Simulation summary

HSE06 hybrid DFT gives Al_{Si}–N_{O} in low quartz (silica) (charge 0, spin 1, about C1 symmetry, nucleus: O with 2 Si at 1.59 to 1.62 Å, 2.68 Å from the atom with the most spin) a ¹⁷O HFC principal value A_ii (lowest in magnitude) of 1.59 MHz, a ¹⁷O principal hyperfine coupling constant (middle by magnitude) of 2.85 MHz, an oxygen-17 hyperfine interaction tensor eigenvalue farthest from zero of -6.79 MHz and a core contribution to the ¹⁷O Fermi contact term of 2.73 MHz.
HSE06 hybrid DFT gives N on O's site in HfO2 (Pca21) (charge 0, spin 1/2, on the O site with 3 Hf at a mean 2.10 Å, about C1 symmetry, nucleus: O with 3 Hf at 2.03 to 2.14 Å, 2.81 Å from the atom with the most spin) (remark: the electron may be partly the host's own) a ¹⁷O HFC principal value A_ii (lowest in magnitude) of -5.34 MHz, a ¹⁷O principal hyperfine coupling constant (middle by magnitude) of -5.44 MHz, an oxygen-17 hyperfine interaction tensor eigenvalue farthest from zero of -17.4 MHz and a core contribution to the ¹⁷O Fermi contact term of 3.05 MHz.